r2SCAN + transition-state theory with a kT/h prefactor run on dangling bond on an N atom bonded to three Ga, near the Al2SiO5–GaN(0001) interface, 1.1 Å into the GaN from interface 2, the N face, (000-1), of GaN against Al2SiO5, total charge +1, reaction: among the atoms of N-H + H on an anion, a step that breaks N-H and O-H and forms N-H and O-H (remark: one path at one site in one model; a more direct path may be much lower; not checked against measurements) finished: log10 kr (s⁻¹, ZPE-corrected, T = 125 °C) = -7.6, log10 kr (s⁻¹, ZPE-corrected, T = 400 °C) = 1.0
r2SCAN + transition-state theory with a kT/h prefactor run on a regular Hf-O bond near the interface of orthorhombic Hf0.5Zr0.5O2(100) on amorphous SiO2, 0.2 Å into the orthorhombic Hf0.5Zr0.5O2 from interface 1, total charge 0, reaction: among the atoms of Hf-O + HF, a step that breaks Zr-O, Hf-O, Hf-O, Hf-O, Si-O and F-H and forms Zr-O, Hf-O, Hf-O, Si-F and O-H (remark: one path at one site in one model; a more direct path may be much lower; an end point may not be fully relaxed; the path dips below its end; not checked against measurements) finished: log10 kr (s⁻¹, ZPE-corrected, T = 125 °C) = -5.5, log10 kr (s⁻¹, ZPE-corrected, T = 400 °C) = 2.2
HSE06 + transition-state theory with a kT/h prefactor run on germanium dangling bond with three silicon neighbors near the interface between SiO2 and relaxed Si0.75Ge0.25(001), 0.5 Å into the Si0.75Ge0.25 from interface 2, total charge +1, reaction: Ge-H + H in a bond of the channel → bare Ge + H2 (remark: one path at one site in one model; may include a change elsewhere in the stack; this method missed its lab check) finished: log10 kr (s⁻¹, ZPE-corrected, T = 125 °C) = 5.5, log10 kr (s⁻¹, ZPE-corrected, T = 400 °C) = 8.8
HSE06 + transition-state theory with a kT/h prefactor run on single nitrogen vacancy near the interface of fully strained Al0.25Ga0.75N on (0001)-oriented GaN, 1.6 Å into the GaN from interface 1, the Ga face, (0001), of GaN against Al0.25Ga0.75N, total charge +1, reaction: the N vacancy + H2 → 2 H on its cations (remark: one path at one site in one model; not checked against measurements) finished: log10 kr (s⁻¹, ZPE-corrected, T = 125 °C) = -11.7, log10 kr (s⁻¹, ZPE-corrected, T = 400 °C) = -1.4
r2SCAN + transition-state theory with a kT/h prefactor run on Si₂Ge≡Ge• centre near the SiO2/relaxed Si0.5Ge0.5(001) interface, 0.5 Å into the Si0.5Ge0.5 from interface 2, total charge +1, reaction: Ge-H + H in a bond of the channel → bare Ge + H2 (remark: one path at one site in one model; the same calculation in HSE06 missed its lab check) finished: log10 kr (s⁻¹, ZPE-corrected, T = 125 °C) = 6.8, log10 kr (s⁻¹, ZPE-corrected, T = 400 °C) = 9.5